DFT results

| Crystal | Case | Method | Remark | Change in adsorption energy from the clean surface (positive if weaker) [eV] |
|---|---|---|---|---|
| BH2 on Ru(10-15) with 2.4 Me-amd nm⁻² preadsorbed | 1.69 nm² cell, Me-amd: N,N'-dimethylacetamidinate | optB88-vdW//rev-vdW-DF2 | the same calculation in rev-vdW-DF2 missed its lab check on clean surfaces; the clean surface's cell may differ in width | 0.33 |
| HCHO adsorbed on Mo(110) with a precoverage of 2.9 (CH3)3CN nm⁻² | in-plane cell area 1.75 nm² | optB88-vdW//rev-vdW-DF2 | the same calculation in rev-vdW-DF2 missed its lab check on clean surfaces; the clean surface's cell may differ in width | 0.21 |
| HCOOH adsorbed on (111)-oriented rhodium after prior adsorption of 1.3 C₅H₅ groups per nm² | in-plane cell area 1.57 nm² | rev-vdW-DF2 | this method missed its lab check on clean surfaces; an adsorbed state may be short-lived; the clean surface's cell may differ in width | 0.06 |
| HCO adsorbed on Ir(111) precovered with 1.9 acac per nm² | 1.61 nm² cell, acac: acetylacetonate | rev-vdW-DF2 | this method missed its lab check on clean surfaces; the clean surface's cell may differ in width | -0.01 |
| SiH2I2* on Co/Si-terminated CoSi(100) precovered with 3.4 CH2CHCH2/nm² | in-plane cell area 1.17 nm² | optB88-vdW//rev-vdW-DF2 | the same calculation in rev-vdW-DF2 missed its lab check on clean surfaces; the layer rearranges into a higher form than its reference, and a lower one may exist; it may split as it lands; an adsorbate has partly split; an adsorbed state may be short-lived | 0.96 |